Calculated properties

| Formula | Space group | System | Functional | Remark | Result |
|---|---|---|---|---|---|
| Na2BaCuV2O8 | C2/c | at 300 K | r2SCAN meta-GGA | - | lattice thermal conductivity along the a axis within a single 100 nm grain 1.7 W/m-K; lattice thermal conductivity κ$_L$ of an individual 100 nm crystallite along the b axis 1.3 W/m-K; lattice thermal conductivity along the c axis within a single 100 nm grain 1.6 W/m-K |
| AgLaOSe | P4/nmm | - | r2SCAN meta-GGA | - | r.m.s. amplitude of thermal vibration of Ag along the c-axis at T = 298 K 0.144 Å; Ag RMS displacement ⊥ c at 298 K 0.141 Å; r.m.s. amplitude of thermal vibration of La along the c-axis at T = 298 K 0.085 Å; La RMS displacement ⊥ c at 298 K 0.075 Å; r.m.s. amplitude of thermal vibration of O along the c-axis at T = 298 K 0.098 Å; O RMS displacement ⊥ c at 298 K 0.081 Å |
| Ba$_2$BrH$_3$ | P$\bar{3}$m1 | for T = 300 K | r2SCAN meta-GGA | - | lattice thermal conductivity κ$_L$ in the a direction 2.6 W/m-K; lattice contribution to the b-axis thermal conductivity 2.6 W/m-K; κ$_{lat}$ (c axis) 2.3 W/m-K |
| strontium orthostannate (Sr$_2$SnO$_4$) | P4$_2$/ncm | - | r2SCAN meta-GGA | - | high-frequency relative permittivity 3.64; lattice contribution to the static dielectric constant 10.8; real part of the refractive index 1.91; birefringence magnitude 0.004; R (below E$_g$) 0.097; electronic polarizability 11.6 Å³ per formula unit |
| BaGe$_2$Mg$_2$ | I4/mmm | electrons | HSE06 + SOC | - | S (300 K, doping 1e+18 cm⁻³) 0 μV K⁻¹; S (300 K, doping 1e+19 cm⁻³) 0 μV K⁻¹; S (300 K, doping 1e+20 cm⁻³) -2 μV K⁻¹; S (300 K, doping 1e+21 cm⁻³) -25 μV K⁻¹ |
| NdRbTe2 | R-3m | electron carriers | r²SCAN + SOC | - | highest power factor normalised by the relaxation time at 300 K 13 ×10¹⁰ W/(m K² s); highest power factor normalised by the relaxation time at 600 K 36 ×10¹⁰ W/(m K² s); highest power factor normalised by the relaxation time at 900 K 61 ×10¹⁰ W/(m K² s) |
| MgO$_6$PdSr$_3$ | R$\bar{3}$c | - | r2SCAN meta-GGA | without LO-TO splitting | highest optical phonon frequency at Γ 616 cm⁻¹ |
| Bi$_2$Ca$_2$Sr | P$\bar{3}$m1 | - | r²SCAN+rVV10 | - | average on-site harmonic force constant for strontium 45 N/m; average on-site harmonic force constant for calcium 65 N/m; average on-site harmonic force constant for bismuth 71 N/m |